Calculations on RbSn2PCl6 (space group P4/mmm, No. 123) with PET-OMat-S (machine-learned potential) yield a formation energy of -0.9 eV per atom.

Calculations on HfVO4 (space group Pc, No. 7) with LDA (remark: doubtful: it includes the strain energy of another functional's geometry) yield a formation energy of -3.3 eV per atom.

Calculations on TaCoCu (space group Imma, No. 74) with PBEsol yield a formation energy of -0.1 eV per atom.

With PBEsol, we obtain for HfCrN2 (space group P-6) (remark: not the ground state; doubtful) a formation energy of -1.1 eV per atom.

With LDA, we obtain for ordered GaSe0.75S0.25 (space group P3m1, No. 156) a formation energy of -0.6 eV per atom.

With PBE+U, we obtain for Mn6BiO8 (space group Fm-3m, No. 225) a formation energy of -1.7 eV per atom.

Calculations on ordered Cd0.5Zn0.5S0.75Te0.25 (space group P3m1, No. 156) with PBE+D3(BJ) yield a formation energy of -0.6 eV per atom.

Calculations on VW2N3 (space group P-6m2, No. 187) with SevenNet-0 (machine-learned potential) yield a formation energy of -0.5 eV per atom.

Calculations on HfVCSi (space group R3m, No. 160) with PBEsol yield a formation energy of -0.5 eV per atom.

Calculations on ZrTa2C3 (space group C2/c, No. 15) with r2SCAN (remark: doubtful: it includes the strain energy of another functional's geometry) yield a formation energy of -0.9 eV per atom.

With LDA, we obtain for a sheet of SnO2 a formation energy of -1.6 eV per atom.

Calculations on Pb2BiTaO6 (space group P4/mmm, No. 123) with PBEsol yield a formation energy of -1.6 eV per atom.

Calculations on InSb3Se2Te4 (space group Cm, No. 8) with MACE-MPA-0+D3(BJ) (machine-learned potential) yield a formation energy of -0.2 eV per atom.

Calculations on TiS (space group P6_3/mmc, No. 194) with PBEsol (remark: doubtful: it includes the strain energy of another functional's geometry) yield a formation energy of -1.6 eV per atom. Experiment gives TiS (P63/mmc) a formation enthalpy of -65 kcal/mol (298 K).

Calculations on ordered W0.5Mo0.5S2 (space group P-3m1, No. 164) with LDA (remark: doubtful: it includes the strain energy of another functional's geometry) yield a formation energy of -1.1 eV per atom.

With PBE, we obtain for LaTe (space group P6_3/mmc, No. 194) a formation energy of -1.5 eV per atom. In the lab, LaTe (Fm-3m) shows a formation enthalpy of -279.2 kJ/mol (298 K, Knudsen effusion mass spectrometry).

With PBEsol, we obtain for V2O5 (space group I4/mmm, No. 139) a formation energy of -2.2 eV per atom. Measurements on V2O5 (orthorhombic, Pmmn) find a formation enthalpy of -1558 kJ/mol (298 K).

With MACE-MPA-0 (machine-learned potential), we obtain for YAl2BO6 (space group R32, No. 155) a formation energy of -2.8 eV per atom.

With PBE, we obtain for Zn7SeTe6 (space group R-3m) a formation energy of -0.2 eV per atom.

With r2SCAN, we obtain for ordered AlP0.5As0.5 (space group P-4m2, No. 115) a formation energy of -0.7 eV per atom.

Calculations on Ge11C (space group P3m1, No. 156) with LDA yield a formation energy of 0.2 eV per atom.

With PBE, we obtain for ordered Cd0.5Zn0.5Te (space group P3m1, No. 156) a formation energy of -0.4 eV per atom.

Calculations on Zr2Y (space group R-3m, No. 166) with PBEsol yield a formation energy of 0.1 eV per atom.

With LDA, we obtain for GeBi2Sb2Te7 (space group P3m1, No. 156) (remark: doubtful: it includes the strain energy of another functional's geometry) a formation energy of -0.1 eV per atom.